{"formula": "atomic O adsorbed on Rh(111) precovered with 3.0 PF3 per nm²", "case": "1.01 nm² cell", "xc": "optB88-vdW//rev-vdW-DF2", "remark": "the same calculation in rev-vdW-DF2 missed its lab check on clean surfaces", "ΔE_form (ref. H2O(g) and H2(g)) [eV]": 0.21, "ΔΔE_ads vs. clean surface (positive = weaker binding) [eV]": 0.05}
{"formula": "SiH2CH3 adsorbate on the silicon-terminated (111) face of C54-structured TiSi2 already covered by 8.8 additional silicon atoms per square nanometer", "case": "surface cell area 1.36 nm²", "xc": "RPBE//rev-vdW-DF2", "remark": "the same calculation in rev-vdW-DF2 missed its lab check on clean surfaces", "formation energy relative to CH4(g), SiH4(g) and H2(g) [eV]": 0.09, "ΔΔE_ads vs. clean surface (positive = weaker binding) [eV]": -0.26}
{"formula": "CHOH adsorbed on Ir(211) already carrying 12.8 F adatoms per square nanometre", "case": "surface cell area 1.09 nm²", "xc": "RPBE//rev-vdW-DF2", "remark": "the same calculation in rev-vdW-DF2 missed its lab check on clean surfaces", "formation energy relative to CH4(g), H2O(g) and H2(g) [eV]": 0.95, "ΔΔE_ads vs. clean surface (positive = weaker binding) [eV]": -0.15}
{"formula": "Al(N(CH3)2)3Cl on an Al-terminated D0₂₃-ZrAl3(110) slab", "xc": "rev-vdW-DF2", "remark": "this method missed its lab check", "formation energy with Al(s), CH4(g), NH3(g), HCl(g) and H2(g) as reference species [eV]": 0.65}
{"formula": "NH2 adsorbed on CH2CHCH2-precovered Mo(321) with 2.7 CH2CHCH2 per nm²", "case": "surface cell area 1.11 nm²", "xc": "RPBE//rev-vdW-DF2", "remark": "the same calculation in rev-vdW-DF2 missed its lab check on clean surfaces", "ΔE_form (ref. NH3(g) and H2(g)) [eV]": -0.59, "ΔΔE_ads vs. clean surface (positive = weaker binding) [eV]": 0.72}
{"formula": "interstitial C atom close to the interface between SiO2 and 4H-SiC(11-20)", "case": "2.5 Å into the amorphous SiO2 from interface 2, bonded to 2 O + 1 Si at charge +2, bonded to 2 O + 1 Si at charge -2, Fermi level at the VBM of 4H-SiC, against graphite", "xc": "HISS", "remark": "one site in one model; includes a wider rearrangement of the stack; its rebonding leaves an atom further out short of a bond; not checked against measurements", "ΔHf (q = -1) [eV]": 6.22, "ΔHf (q = -2) [eV]": 9.86}
{"formula": "near-interfacial O_i defect in an a-HfO2/a-InGaZn4O7 stack", "case": "1.6 Å into the amorphous HfO2 from interface 2, bonded to 1 O at charge +2, bonded to 1 Hf + 1 In + 2 Zn at charge -2, Fermi level at the VBM of amorphous InGaZn4O7, against O2 molecules", "xc": "DFT-r2SCAN", "remark": "one site in one model; not checked against measurements", "ΔHf (q = 0) [eV]": 0.80}
{"formula": "atomic H adsorbed on Ru(10-15) precovered with 1.8 dmbd per nm²", "case": "1.69 nm² cell, dmbd: 2,3-dimethylbutadiene", "xc": "RPBE//rev-vdW-DF2", "remark": "the same calculation in rev-vdW-DF2 missed its lab check on clean surfaces", "ΔE_form, H2(g) reference [eV]": -0.51}